Simulation summary

Compound & Symmetry & System & Theory & Remark & Result \\
\hline
Ti3Ir2PdGa3 & P-62m & - & DFT-r2SCAN & - & calculated band gap 0.00 eV \\
hexagonal BaNbO$_{6}$Ta & P-6 & - & PBEsol, at 300 K with vibrations & - & V(300 K) from PBEsol including phonons 15.47 Å3/atom \\
rhombohedral YbSbN$_{2}$ & No. 166 & - & DFT-PBE & - & maximum local magnetic moment 0.39 Bohr magnetons; magnetisation μ$_{0M}$ 0.00 T; absolute value of the spin polarization at E$_{F}$ 0.0 %; E(lowest non-FM order) − E(FM) -8 meV per magnetic atom \\
Sc4SnCN2 & P3m1 & - & DFT-r2SCAN & - & E$_{hull}$ (compound itself excluded from the hull) 43 meV per atom; cohesive energy (E$_{coh}$) 5.99 eV per atom; total density of states (TDOS) at E$_{F}$ 0.22 per eV per atom \\
hexagonal Na$_{2}$O & P6$_{3}$mc & - & DFT-r2SCAN & - & calculated band gap 2.45 eV \\
monoclinic CuITe$_{2}$ & P2$_{1}$/c & - & r2SCAN+rVV10 & - & net magnetic moment μ 0.00 μ_B/atom \\
trigonal NbSSe & P-3m1 & - & r2SCAN+rVV10 & - & density 5.38 g cm⁻³; E$_{hull}$ (compound itself excluded from the hull) 11 meV per atom; cohesive energy (E$_{coh}$) 5.30 eV per atom; total density of states (TDOS) at E$_{F}$ 0.39 per eV per atom \\
trigonal CaNSr & P-3m1 & - & DFT-r2SCAN & - & calculated band gap 0.00 eV \\
cubic AsMgNi & F-43m & - & DFT-r2SCAN & - & formation energy from the elements -0.45 eV per atom \\
hexagonal AsBeNa & P6$_{3}$/mmc & - & r2SCAN+rVV10 & - & formation energy from the elements -0.53 eV per atom \\
tetragonal Be$_{4}$Pd$_{2}$S$_{3}$Se$_{3}$ & P-4m2 & temperature: 300 & Boltzmann equation in PET-MAD, on a structure that the potential relaxed and DFT didn't & - & relative coherence contribution to the lattice thermal conductivity at 300 K (BTE, machine-learned potential) 1 %; four-phonon scattering rate normalized to the total rate for heat-carrying phonons at 300 K (BTE with MLP force constants) 7 %; Λ at κ$_{cum}$/κ$_{L}$ = 0.5 (MLP-based phonon BTE, 300 K) 37.3 nm \\
hexagonal LaNiP & P6$_{3}$/mmc & - & DFT-r2SCAN & - & electrical resistivity due to phonon scattering at 300 K along the least resistive direction 49.79 micro-ohm cm \\
monoclinic F$_{24}$Lu$_{4}$Na$_{7}$Rb$_{5}$ & P2 & - & DFT-r2SCAN & without LO-TO splitting & ω$_{max}$(Γ) 487 cm-1 \\
tetragonal H$_{4}$NbTi & P4/mmm & - & DFT-r2SCAN & - & V/N 7.5 Å3/atom \\
tetragonal CIrTh & P4$_{2}$/mmc & - & DFT-PBE & - & formation energy from the elements -0.54 eV per atom \\
orthorhombic Ta$_{2}$O$_{4}$IBr & Amm2, #38 & - & r2SCAN+rVV10 & - & net magnetic moment μ 0.00 μ_B/atom \\